{"compound": "Pd₂Cu₉Au₃", "space_group": "I4/mmm", "method": "optPBE-vdW", "remark": "doubtful: it includes the strain energy of another functional's geometry", "PdAu₆–PdCu₆ mixing energy (P4/mmm endmembers as reference) [meV/atom]": -42.12}